HSE06 gives Na2Pr4O2Cl9 [P21/m] (remark: 4f levels left out) a calculated least direct gap of 1.31 eV.
HSE06 gives SrEuAsBr [R3m] a calculated least direct gap of 1.46 eV.
HSE06 predicts that Re2NS2Cl11 [C2/c] has a calculated least direct gap of 2.11 eV.
Experimentally, LiBr (Fm-3m) has a band gap of 7.95 eV (NaCl structure) and a band gap of 7.6 eV (rock salt, mostly low-temperature values). HSE06 gives B1 LiBr a calculated least direct gap of 6.21 eV, a calculated band gap with spin-orbit coupling of 6.02 eV and a calculated least direct gap with spin-orbit coupling of 6.02 eV.
r²SCAN gives LiLaZn2H8 [P-3] a calculated least direct gap of 3.05 eV.
HSE06 gives orthorhombic Tl2Ba2CuO6 [Cmce] a calculated least direct gap of 1.17 eV.
HSE06 gives the copper manganese gold oxide CuMnAu2O6 [C2/c] a calculated least direct gap of 1.10 eV and a calculated band gap with spin-orbit coupling of 1.04 eV.
r²SCAN+rVV10 gives the cesium strontium tantalum sulfide CsSrTaS4 [P21/m] a calculated least direct gap of 2.92 eV and a calculated band gap with spin-orbit coupling of 2.87 eV.